insertion reaction ScBr₃ + SiH₂ → Sc(SiH₂Br)Br₂ in the gas phase by ωB97X-D3(BJ) (remark: the bond is only partly broken in the product) -> Hirshfeld charge of the scandium atom in the product 0.40 e, Hirshfeld charge of the silicon atom in the product 0.16 e